Simulation summary

tetragonal P4mm PbTiO3(001) slab between two Co-terminated CoAl(001) contacts held at the same potential, 17 cation planes thick, ending in PbO, CsCl-type CoAl strained to fit the film, abrupt single-domain model, at the interface that the polarization points away from
functional: r2SCAN+rVV10
remark: not checked against measurements
areal density of O(film)–Co(electrode) contacts: 6.6 per nm²
d_min(O_film–Co_electrode): 1.80 Å
average O–Co contact length (O in the film, Co in the electrode): 1.80 Å
areal density of Pb(film)–Co(electrode) contacts: 6.6 per nm²
d_min(Pb_film–Co_electrode): 2.47 Å
average Pb–Co contact length (Pb in the film, Co in the electrode): 2.47 Å

a shorted capacitor of polar (Pca21) ZrO2 (001) between Co-ended CoSi2(001) electrodes, 8 cation planes thick, fluorite-type CoSi2 strained to fit the film, abrupt single-domain model, polarization counted from cubic fluorite, at the interface that the polarization points away from
functional: r2SCAN+rVV10
remark: not checked against measurements
areal density of O(film)–Co(electrode) contacts: 15.0 per nm²
d_min(O_film–Co_electrode): 2.02 Å
average O–Co contact length (O in the film, Co in the electrode): 2.03 Å
areal density of Zr(film)–Co(electrode) contacts: 22.5 per nm²
d_min(Zr_film–Co_electrode): 3.23 Å
average Zr–Co contact length (Zr in the film, Co in the electrode): 3.45 Å

tetragonal P4mm BaTiO3(001) slab between two Co-terminated CoAl(001) contacts held at the same potential, 17 cation planes thick, ending in TiO2, CsCl-type CoAl strained to fit the film, abrupt single-domain model, at the interface that the polarization points toward
functional: r2SCAN+rVV10
remark: not checked against measurements
areal density of O(film)–Co(electrode) contacts: 12.7 per nm²
d_min(O_film–Co_electrode): 1.88 Å
average O–Co contact length (O in the film, Co in the electrode): 1.88 Å
areal density of Ti(film)–Co(electrode) contacts: 25.4 per nm²
d_min(Ti_film–Co_electrode): 2.66 Å
average Ti–Co contact length (Ti in the film, Co in the electrode): 2.66 Å

a shorted capacitor of tetragonal (P4mm) KNbO3 (001) between Co-ended CoAl(001) electrodes, 17 cation planes thick, ending in KO, CsCl-type CoAl strained to fit the film, abrupt single-domain model, at the interface that the polarization points toward
functional: r2SCAN+rVV10
remark: not checked against measurements
areal density of O(film)–Co(electrode) contacts: 6.3 per nm²
d_min(O_film–Co_electrode): 1.93 Å
average O–Co contact length (O in the film, Co in the electrode): 1.93 Å
areal density of K(film)–Co(electrode) contacts: 31.7 per nm²
d_min(K_film–Co_electrode): 2.38 Å
average K–Co contact length (K in the film, Co in the electrode): 3.30 Å